Computed values

Within r2SCAN meta-GGA, monoclinic BiSbTe3 (C2/m, monoclinic) is found to have a mean Sb–neighbor distance (6 nearest neighbors) of 3.222 angstrom.
monoclinic SbBr3 (antimony tribromide) (C2/m, monoclinic) was studied in PBE+D3(BJ), where its mean Sb–neighbor distance (6 nearest neighbors) equals 2.826 angstrom.